Within r2SCAN+rVV10, a (10$\bar{1}$4)-oriented Ba$_{2}$CuO$_{2}$Br surface in R$\bar{3}$m, rhombohedral is found to have a specific surface energy of 0.5 J/m^2.
Within r2SCAN+rVV10, hexagonal ReB2 in P63/mmc is found to have an E$_{f}$ of -0.5 eV/atom.
The (111) face of LiRhAl$_{2}$ intermetallic in Fm$\bar{3}$m, cubic was studied in r2SCAN+rVV10, where its specific surface energy equals 1.6 J/m^2.
Within r2SCAN+rVV10, a (100)-oriented inverse perovskite Ba$_{3}$PbO surface is found to have a specific surface energy of 0.7 J/m^2.
a (101)-oriented tetragonal dimolybdenum boride surface in I4/mcm, tetragonal was studied in r2SCAN+rVV10, where its specific surface energy equals 3.5 J/m^2.
Within r2SCAN+rVV10, the (111) face of HfAu$_{2}$Zn intermetallic in Fm$\bar{3}$m, cubic (differently terminated) is found to have a specific surface energy of 1.7 J/m^2.
zinc-blende gallium bismide in F$\bar{4}$3m, cubic was studied in r²SCAN, where its crystallographic density D$_{x}$ equals 7.22 g/cm3, its cohesive energy equals 2.59 eV/atom and its DOS at the Fermi level equals 0.053 per eV per atom.
Ga27As26Te in F-43m was studied in r²SCAN, where its E$_{f}$ equals -0.4 eV/atom.
thallous tungstate in P$\bar{3}$m1, trigonal was studied in r²SCAN, where its crystallographic density D$_{x}$ equals 7.79 g/cm3, its ΔE vs. competing phases equals 10 meV atom⁻¹ and its cohesive energy equals 5.11 eV/atom. Measurements on Tl2WO4 (hexagonal) find a density of 7.854 g/cm³.
Within r²SCAN, the (112) face of Y$_{2}$MgIr$_{2}$ intermetallic in Immm, orthorhombic is found to have an E$_{vac}$ − E$_{F}$ of 3.6 eV.
Within r²SCAN, the (110) face of YMg$_{2}$Ga$_{2}$ intermetallic in P4/mmm, tetragonal is found to have a specific surface energy of 1.0 J/m^2.
Within r2SCAN+rVV10, a (101)-oriented D022-scandium trialuminide surface is found to have an E$_{vac}$ − E$_{F}$ of 4.3 eV.
Within r2SCAN+rVV10, YSiI in P$\bar{3}$m1, trigonal is found to have an energy barrier for interlayer sliding of 1.10 meV/Å² and an energy barrier for interlayer sliding at the more resistant gap if two exist of 1.10 meV/Å².
RuSi$_{31}$ (ruthenium silicide) in I$\bar{4}$3m, cubic was studied in HSE, where its theoretical band-gap energy equals 1.2 eV.
Within r2SCAN+rVV10, HfCu$_{2}$Zn intermetallic in Fm$\bar{3}$m, cubic is found to have an incompressibility of 150 GPa.
ScAu2Al in Fm-3m was studied in r²SCAN, where its net magnetization equals 0.0 Bohr magnetons per atom.